Simulation summary

the gas-phase dissociative ionization e⁻ + O2CH → HCO + O⁺ + 2 e⁻, parent molecule: the neutral radical of the formato ligand by B2GP-PLYP-D3(BJ)//ωB97X-D3(BJ) (remark: not checked against measurements) => thermochemical threshold energy at 0 K 17.69 eV
amorphous ternary oxide containing indium and zinc in a mole ratio of 1 to 3, Zn atom (bonded to 4 O at 1.97 to 2.08 Å), non-defective cell, melt-quench realization 2 by LAK on r2SCAN geometries (remark: such values missed their lab check; a learned potential made the glass) => quadrupole coupling C_Q of ⁶⁷Zn 14.0 MHz
a single Mo adatom on Cu(110) under 1.5% of biaxial tension by transition-state theory on RPBE with r2SCAN+rVV10's prefactor (remark: not checked against measurements; the adatom is metastable, as it's lower once it enters or rearranges the surface; the prefactor is assumed, and may be tenfold off) => rate per path of exchange with a surface atom (25 °C) 1.5e+09 s⁻¹, rate per path of exchange with a surface atom (100 °C) 6.2e+09 s⁻¹, rate per path of exchange with a surface atom (250 °C) 3e+10 s⁻¹, rate per path of exchange with a surface atom (400 °C) 7.2e+10 s⁻¹
gaseous CrO(NH2)(OH)Cl2 by ωB97X-D3(BJ) (remark: a species has a lower, rearranged form) => dipole moment 3.53 D
otherwise H-terminated 4H-SiC(11-20), reaction C3H8(g) → CH(CH3)2* + H* (dissociative adsorption; CH(CH3)2 goes to the Si atom and H to the C atom) at two bonded surface atoms (bare Si and bare C), slab model with a 1.07 nm² lateral cell by transition-state theory on ωB97M-V//r2SCAN+rVV10 (remark: r2SCAN+rVV10 missed its lab check on barriers; a lower path may exist) => log10 of the rate constant of crossing the barrier in s⁻¹ (from the adsorbed state, 1100 °C) 8.0, log10 of the rate constant of crossing the barrier in s⁻¹ (from the adsorbed state, 1350 °C) 8.8, log10 of the rate constant of crossing the barrier in s⁻¹ (from the adsorbed state, 1600 °C) 9.4
amorphous InGaZnO4 of low density (5.53 g/cm³), Ga atom (bonded to 5 O; 3.28 Å from the defect) at an O vacancy holding one H (charge +1; as H on metal; the missing O was bonded to 3 In and 1 Ga; nearest metals Ga at 1.9 Å, In at 2.5 Å, In at 2.5 Å, In at 2.6 Å and Ga at 3.3 Å) by r2SCAN (remark: not checked against measurements; a learned potential made the glass; without the cell's charged background, about 0.2 eV higher per unit of positive charge; with the core hole its sign may differ) => initial-state Ga 1s binding-energy shift (relative to its element's mean in the defect-free film) 0.32 eV, initial-state Ga 1s binding-energy shift (relative to the same atom without the defect) 0.11 eV
gaseous AgCl(CNMe), name: chloro(methyl isocyanide)silver by B2GP-PLYP-D3(BJ)//ωB97X-D3(BJ) (remark: not checked against measurements) => vertical ionization energy 9.12 eV, adiabatic ionization energy 9.09 eV, adiabatic electron affinity 0.53 eV, anion vertical detachment energy 1.66 eV
CH3NHCCH2* dissociation to CH2CNHCH2* + H* on the CoSi(100) surface exposing both Co and Si by RPBE//rev-vdW-DF2 (remark: not checked against measurements) => reaction energy (each species adsorbed separately) 0.49 eV
the reaction H2* → 2 H* on Rh(111) precovered with 3.0 PF3 per nm², 1.01 nm² cell by optB88-vdW//rev-vdW-DF2 (remark: the same calculation in rev-vdW-DF2 missed its lab check on clean surfaces' barriers) => reverse activation barrier from the separately adsorbed products 0.52 eV, energy of the transition state relative to the gas-phase reactant -0.37 eV, energy of the transition state less that on the clean surface, both relative to the gas -0.02 eV
ZrAl (space group Cmcm), jump of one host Zr atom into a neighboring Zr vacancy, 4.08 Å jump with fractional vector 0, 0.32, 0.5 by r2SCAN + a wind-force scattering model (remark: this method missed its lab check; its sign is often wrong in transition metals) => electron-wind coefficient K, the wind's effective charge times the resistivity (negative if pushed along the electron flow) (current along the jump) -211 μΩ cm, electron-wind coefficient K, the wind's effective charge times the resistivity (negative if pushed along the electron flow) (current along b) -195 μΩ cm, electron-wind coefficient K, the wind's effective charge times the resistivity (negative if pushed along the electron flow) (current along c) -255 μΩ cm
adsorbed Ni(CO)4 on NiAl(110) (mixed Al/Ni termination, CH3 precoverage 5.3 nm⁻²), slab area 0.94 × 10⁻¹⁴ cm² per cell by rev-vdW-DF2 (remark: this method missed its lab check on clean surfaces; the layer rearranges into a lower form than its reference; it binds differently on the clean surface) => change in adsorption energy from the clean surface (positive if weaker) 0.10 eV
oxygen-deficient Be-doped rutile TiO2 (1 Ti-site Be and 1 O vacancy in 8 f.u.), space group P1, lowest-energy configuration sampled, fully relaxed at zero pressure, a ≤ b in the parent rutile frame by LDA (remark: not checked against measurements; undoped rutile TiO2 comes out much too soft; includes local shifts around the defects) => mean polar displacement of Ti along a 0.003 Å, mean polar displacement of Ti along b 0.009 Å, mean polar displacement of Ti along c 0.096 Å